Calculated properties

compound  symmetry  case  functional  remark  result  experiment
3C-carborundum  -  -0.5% equibiaxial strain in (001)  PBE  -  hole mass (harmonic mean over directions) 0.494 m_e; energy relative to the unstrained cell 0.767 meV/atom; mean in-plane stress, positive in tension -2.171 GPa  unstrained SiC (3C, F-43m): hole mass 0.45 m_e
Ga₂YN₃  I-4m2  -  PBEsol  -  hole mass (harmonic mean over directions) 0.895 m_e  -
delafossite YCuO₂  R-3m  -  PBE  doubtful  hole mass (harmonic mean over directions) 1.725 m_e  -
CaCN₂ (calcium carbodiimide)  R-3m  +0.8% equibiaxial strain in (0001)  PBEsol  -  hole mass (harmonic mean over directions) 0.827 m_e; shear modulus (Hill average) 19.60 GPa; Young's modulus (Hill average) 53.89 GPa; elastic constant C11 99.81 GPa; elastic constant C12 35.55 GPa  -
AlBN2  P-4m2  -  PBE  doubtful  hole mass (harmonic mean over directions) 0.719 m_e  -
GaAl2PAs2  I-4m2  -  PBEsol  -  hole mass (harmonic mean over directions) 0.219 m_e; shear modulus (Hill average) 42.74 GPa; Young's modulus (Hill average) 108.0 GPa; elastic constant C11 142.0 GPa; elastic constant C12 30.57 GPa  -
hexagonal lanthanum oxysulphide  -  biaxially strained by +2.4% in the (0001) plane, cell otherwise fixed  r2SCAN  -  hole mass (harmonic mean over directions) 1.759 m_e; energy relative to the unstrained cell 15.67 meV/atom; mean in-plane stress, positive in tension 5.128 GPa  -
cubic boron monoarsenide  F-43m  +3% equibiaxial strain in (001)  r2SCAN  -  hole mass (harmonic mean over directions) 0.202 m_e; energy relative to the unstrained cell 22.91 meV/atom; mean in-plane stress, positive in tension 8.772 GPa  -
wurtzite CdS  P63mc  -  LDA  -  hole mass (harmonic mean over directions) 0.290 m_e  hole mass 0.8 m_e (300 K)
AlB₂N₂P  I-4m2  -  rev-vdW-DF2  -  hole mass (harmonic mean over directions) 0.410 m_e  -
In2GaN3  P-3m1  on the lattice of Sc2GaN3  r2SCAN  doubtful  hole mass (harmonic mean over directions) 0.589 m_e  -
β-trilithium nitride  -  -  PBEsol  -  hole mass (harmonic mean over directions) 1.146 m_e; shear modulus (Hill average) 47.76 GPa; Young's modulus (Hill average) 116.3 GPa; elastic constant C11 132.3 GPa; elastic constant C12 52.76 GPa  -
NaCl-type strontium monosulfide  -  -  PW91  -  hole mass (harmonic mean over directions) 0.518 m_e  -
RbSnAs  P63mc  -  PBEsol  -  hole mass (harmonic mean over directions) 0.265 m_e; shear modulus (Hill average) 16.57 GPa; Young's modulus (Hill average) 41.36 GPa; elastic constant C11 52.62 GPa; elastic constant C12 18.34 GPa  -
CaF2  Fm-3m  at 20 GPa  LDA  -  hole mass (harmonic mean over directions) 1.550 m_e  -
zinc-blende AlAs  F-43m  -0.8% biaxial strain in the (110) plane  WC  -  hole mass (harmonic mean over directions) 0.234 m_e  -
rock-salt strontium monotelluride  Fm-3m  biaxially strained by +1.6% in the (001) plane, cell otherwise fixed  WC  -  hole mass (harmonic mean over directions) 0.336 m_e; energy relative to the unstrained cell 4.759 meV/atom; mean in-plane stress, positive in tension 1.414 GPa  -
BaMg₂Bi₂  P-3m1  -  PBEsol  -  hole mass (harmonic mean over directions) 0.113 m_e  -
TlSe-type thallium indium sulfide  I4/mcm  -  PBEsol  -  hole mass (harmonic mean over directions) 0.500 m_e; shear modulus (Hill average) 15.22 GPa; Young's modulus (Hill average) 39.55 GPa; elastic constant C11 52.45 GPa; elastic constant C12 16.93 GPa  -
InAl₂P₂Sb  I-4m2  -  RPBE  -  hole mass (harmonic mean over directions) 0.202 m_e  -
HgGa2Se4  I-4  on the lattice of HgGa2S4  LDA  -  hole mass (harmonic mean over directions) 0.170 m_e  -
Ga₂AlNP₂  Imm2  -  PBEsol  -  hole mass (harmonic mean over directions) 0.212 m_e; shear modulus (Hill average) 59.99 GPa; Young's modulus (Hill average) 151.7 GPa; Poisson's ratio (Hill average) 0.264; Vickers hardness (empirical estimate) 9.059 GPa  -
Al3PAs2  I-4m2  on the lattice of Al3PSb2  r2SCAN  -  hole mass (harmonic mean over directions) 0.230 m_e  -
B1 barium monotelluride  -  [110] axis strained uniaxially by +0.75%  PBE+D3(BJ)  -  hole mass (harmonic mean over directions) 0.387 m_e; energy relative to the unstrained cell 0.233 meV/atom; uniaxial stress, positive in tension 0.254 GPa  -